When Zr2Pt2GePb (R3m) is calculated with DFT (r2SCAN), the ρ_calc is 11.20 g/cc, the average nearest-neighbor distance is 2.671 angstrom, the unit cell dimension a is 4.461 angstrom, the lattice constant c is 22.00 angstrom and the average nearest-neighbor distance at the 4-coordinate Pb site is 2.785 angstrom.